ordered BaSn₀.₂₅Ge₀.₇₅O₃ (P1, No. 1), +2% biaxial strain in the (001) plane by hybrid DFT (HSE06) → theoretical smallest direct gap 4.779 eV, mean in-plane stress, positive in tension 1.762 GPa
C5H8F4N2O (C2/c), at 0.5 GPa by r2SCAN+D3(BJ) → theoretical smallest direct gap 4.893 eV
Zn2Pb3SnS6 (P3m1) by hybrid DFT (HSE06) (remark: doubtful: it relaxed to a cell whose proportions differ from the given one's by over 8%) → theoretical smallest direct gap 0.786 eV
antifluorite potassium chlorostannate, +2% biaxial strain in the (001) plane by HSE06@PBE → theoretical smallest direct gap 3.766 eV
C6H10N2O4 (Ibam) by r2SCANh → theoretical smallest direct gap 2.342 eV
SrPtO3 (P6322) by GW (G0W0 from r2SCAN) → theoretical smallest direct gap 4.387 eV
NaCu2InTiSe4 (P-42m), on the lattice of Cu2AgInTiSe4 by DFT (r2SCAN) → theoretical smallest direct gap 1.219 eV
YRbS₂ (R3̄m, No. 166), +2.4% shear strain between [11-20] and [0001] by DFT (LDA) → theoretical smallest direct gap 2.965 eV
ordered Ba₂.₅Sr₀.₅Ti₂O₇ (Amm2, No. 38), -0.5% uniaxial strain along [001] by DFT (PBEsol) → theoretical smallest direct gap 1.902 eV
PtSn₂ZrSe₈ (P2/m, No. 10), at 1 GPa by HSE12 → theoretical smallest direct gap 1.152 eV
ordered ScTa₀.₅Nb₀.₅O₄ (Pnc2, No. 30), at 4 GPa by hybrid DFT (HSE06) → theoretical smallest direct gap 4.681 eV
MgCa₅Te₅S (Cm, No. 8), +1.5% biaxial strain in the (100) plane by MS1 → theoretical smallest direct gap 2.554 eV